DFT results

| Formula | Symmetry | Theory | Formation enthalpy [eV/atom] |
|---|---|---|---|
| GaV₂O₄ | #119 | HSE06 | -2.47 |
| NbSeF₂ | #155 | r2SCAN+rVV10 | -2.35 |
| Cr₂WSe₅ | #147 | r2SCAN+rVV10 | -0.72 |
| BaLaYHfO₆ | #4 | r2SCANh | -3.72 |
| CuIn₂WO₄ | #10 | r2SCAN | -1.41 |
| Mg₃AgSb₃ | #187 | r2SCAN+rVV10 | -0.14 |
| CsRb₅Te₃ | #156 | HSEsol | -1.12 |
| MgHf₂Ta₂C₂ | #139 | r2SCAN | -0.60 |
| ZnAl₂SnO₆ | #8 | r2SCAN+rVV10 | -2.59 |
| Th₂C₃ | #220 | r2SCAN | -0.38 |
| ScAlSiO₅ | #2 | r2SCAN | -3.35 |
| Ti2Ga2N | P-3m1 | r2SCAN | -0.97 |